Calculated properties

According to HISS, the (10$\bar{1}$0) Sc$_3$RuAl$_3$Sn$_2$ surface in P$\bar{6}$2m (slab thickness = 18.0 Å) has a calculated band-gap energy of 0.00 eV.

According to HSE06 hybrid DFT, a $\mathrm{V_{Ge}}^{×}$ center (site 7 of 7) in SnGe$_5$ in Pmm2 (24-atom simulation cell, Sn-rich chemical potentials) (remark: doubtful: it includes the strain energy of another functional's geometry) has a ΔE$_f$ of 2.85 eV.

At the HSE06 hybrid DFT level, the (110) Rh$_2$CuAl surface in Fm$\bar{3}$m (slab thickness = 6.3 Å) shows a density of states N(E) averaged over approximately E$_F$ ± 0.2 eV of 0.525 states/eV per atom.

At the SG4 level, a $\mathrm{S_{Se}}$ center in Nb$_5$Se$_4$ in I4/m (1 of 12 replaced) shows a substitution energy of -0.43 eV.

At the HSE06 hybrid DFT level, Pb substituting for Ni in PdNiGe in P4/nmm (1 in 8) shows a density of states N(E) averaged over approximately E$_F$ ± 0.4 eV of 0.333 states/eV per atom.

According to HSE06 hybrid DFT, a $\mathrm{Al_{Ag}}^{×}$ center in TiAgAl$_2$ in I$\bar{4}$m2 (36-atom host supercell, chemical potentials taken from the elemental phases) (remark: doubtful: it includes the strain energy of another functional's geometry) has a ΔE$_f$ of -1.28 eV.

At the HSE06 hybrid DFT level, Al$_2$Si$_2$SO$_5$ in Cm shows a ⟨d$_{NN}$⟩ for O of 1.668 Å and a ⟨d$_{NN}$⟩ for S of 2.112 Å.

According to HSE06 hybrid DFT, a $\mathrm{Mg_{Ag}}$ center in AISe in R$\bar{3}$m (1 of 7 replaced) (remark: doubtful: it includes the strain energy of another functional's geometry) has a substitution energy of -2.32 eV.

At the PET-MAD-S 1.6 (machine-learned potential) level, a $\mathrm{V_{Te}}^{×}$ center (site 3 of 4) in Pt$_5$PdTe$_{12}$ in C2/m (36-atom host supercell, chemical potentials taken from the elemental phases) (remark: doubtful: it includes the strain energy of another functional's geometry) shows a ΔE$_f$ of 1.59 eV.

According to PET-OMat-S (machine-learned potential), a $\mathrm{Bi_{Mo}}$ center (3-fold site) in MoReS$_3$Te in Pm (1 of 4 replaced) (remark: doubtful: it includes the strain energy of another functional's geometry) has a substitution energy of 4.33 eV.

At the r2SCAN+SOC level, KBaMo$_6$Te$_6$ in P$\bar{6}$ shows a mixing energy relative to BaMo$_3$Te$_3$ and KMo$_3$Te$_3$ in the P63/m structure of -6.269 meV atom⁻¹.

According to r2SCAN meta-GGA, the (110) MoIr$_2$Al surface in P4/mmm (slab thickness = 4.0 Å) has a surface formation energy of 2.85 J/m2.

According to PET-MAD-S 1.6 (machine-learned potential), Rb$_2$SnZn$_2$Te$_4$ in C2/m has a mean atomic volume of 34.2 A^3/atom.

At the r2SCAN meta-GGA level, a $\mathrm{Sb_{Se}}^{×}$ center (site 1 of 2) in La$_4$SnSbSe$_2$ in P2/m (periodic cell with 32 atoms) shows a density of states N(E) averaged over approximately E$_F$ ± 0.4 eV of 0.287 states/eV per atom.

At the r2SCAN+rVV10 level, the (010) Pb$_3$Sn$_2$Se$_5$ surface in Immm (slab thickness = 9.1 Å) shows an ionization energy of 4.38 eV.

At the PET-OMat-S (machine-learned potential) level, a $\mathrm{Ga_{In}}$ center in a sheet of InSiTe$_3$ (1 of 6 replaced) shows a substitution energy of 0.41 eV.